According to r2SCAN+U, Pu₂O₂Cl₅ (Cmmm) has a mean Bader charge (Pu) of 2.47 e, a mean Bader charge (O) of -0.98 e and a mean Bader charge (Cl) of -0.60 e.

At the DFT-r2SCAN level, Rh₆PrGe₄ (P6̄m2) shows a mean Bader charge (Pr) of 1.64 e, a mean Bader charge (Rh) of -0.45 e and a mean Bader charge (Ge) of 0.26 e.

According to r2SCAN+rVV10, NpInCuSe₃ (Cmcm) has a mean Bader charge (Cu) of 0.32 e, a mean Bader charge (In) of 0.69 e, a mean Bader charge (Np) of 1.84 e and a mean Bader charge (Se) of -0.95 e.

At the r2SCAN+rVV10 level, C₆H₁₈HgMnN₄Sb₂Se₅ (P1̄) shows a mean Bader charge (Se) of -0.73 e.

At the r2SCAN+rVV10 level, PaSrCs₂Se₄ (P2/m) shows a mean Bader charge (Cs) of 0.78 e, a mean Bader charge (Sr) of 1.50 e, a mean Bader charge (Pa) of 2.13 e and a mean Bader charge (Se) of -1.29 e.

At the DFT-r2SCAN level, Ga₃MgSr₂Ge₄ (P4̄m2) shows a mean Bader charge (Sr) of 1.40 e, a mean Bader charge (Mg) of 1.50 e, a mean Bader charge (Ga) of -0.02 e and a mean Bader charge (Ge) of -1.06 e.

At the r2SCAN+rVV10 level, Ba2SrSnO (Imma) shows a mean Bader charge (Ba) of 1.20 e, a mean Bader charge (Sr) of 1.35 e, a mean Bader charge (Sn) of -2.24 e and a mean Bader charge (O) of -1.51 e.

According to DFT-r2SCAN, GaNiLu (Pnma) has a mean Bader charge (Lu) of 1.57 e, a mean Bader charge (Ni) of -1.03 e and a mean Bader charge (Ga) of -0.54 e.

According to DFT-r2SCAN, In₈Se (I4/mmm) has a mean Bader charge (In) of 0.12 e and a mean Bader charge (Se) of -0.97 e.

At the DFT-r2SCAN level, Ag₅Pd₆S (Immm) shows a mean Bader charge (Pd) of -0.03 e, a mean Bader charge (Ag) of 0.10 e and a mean Bader charge (S) of -0.34 e.

At the DFT-r2SCAN level, AlAg₆ (R3̄) shows a mean Bader charge (Ag) of -0.17 e and a mean Bader charge (Al) of 1.00 e.

At the DFT-r2SCAN level, SrRhF6 (R-3) shows a mean Bader charge (Sr) of 1.77 e, a mean Bader charge (Rh) of 2.04 e and a mean Bader charge (F) of -0.64 e.

At the r2SCAN+rVV10 level, CsGe₂Cl₅ (I4/mcm) shows a mean Bader charge (Cs) of 0.87 e, a mean Bader charge (Ge) of 1.17 e and a mean Bader charge (Cl) of -0.64 e.

According to DFT-r2SCAN, IrNi₆Co₂ (C2/m) has a mean Bader charge (Co) of 0.30 e, a mean Bader charge (Ni) of 0.01 e and a mean Bader charge (Ir) of -0.62 e.

At the r2SCAN+rVV10 level, BeHgTe₂ (Pna2₁) shows a mean Bader charge (Hg) of 0.17 e, a mean Bader charge (Be) of 1.55 e and a mean Bader charge (Te) of -0.86 e.

According to DFT-r2SCAN, Pd6Au5As (Immm) has a mean Bader charge (Pd) of 0.05 e, a mean Bader charge (Au) of -0.12 e and a mean Bader charge (As) of 0.30 e.

According to r2SCAN+rVV10, cesium sodium bismuth chloride (R3̄) has a mean Bader charge (Cs) of 0.89 e, a mean Bader charge (Na) of 0.88 e, a mean Bader charge (Bi) of 1.77 e and a mean Bader charge (Cl) of -0.74 e.

According to DFT-r2SCAN, OsBa₂LiN₄ (P2₁/m) has a mean Bader charge (Li) of 0.87 e, a mean Bader charge (Ba) of 1.44 e, a mean Bader charge (Os) of 1.80 e and a mean Bader charge (N) of -1.39 e.

According to DFT-r2SCAN, BiRh₂La (Pnma) has a mean Bader charge (La) of 1.44 e, a mean Bader charge (Rh) of -0.67 e and a mean Bader charge (Bi) of -0.11 e.

At the DFT-r2SCAN level, Zr₃La (P4/mmm) shows a mean Bader charge (La) of 0.19 e and a mean Bader charge (Zr) of -0.06 e.

At the DFT-r2SCAN level, Ba₂ZnB₂O₆ (R3̄m) shows a mean Bader charge (Ba) of 1.60 e, a mean Bader charge (Zn) of 1.43 e, a mean Bader charge (B) of 2.38 e and a mean Bader charge (O) of -1.57 e.

According to DFT-r2SCAN, AgAl5Se8 (C2) has a mean Bader charge (Ag) of 0.30 e, a mean Bader charge (Al) of 2.21 e and a mean Bader charge (Se) of -1.42 e.

At the DFT-r2SCAN level, Ga₈Cu₃Ca₃ (Immm) shows a mean Bader charge (Ca) of 1.34 e, a mean Bader charge (Cu) of -0.33 e and a mean Bader charge (Ga) of -0.38 e.

According to r2SCAN+rVV10, Sn₄PdS₃ (Pm) has a mean Bader charge (Pd) of -0.66 e, a mean Bader charge (Sn) of 0.93 e and a mean Bader charge (S) of -1.03 e.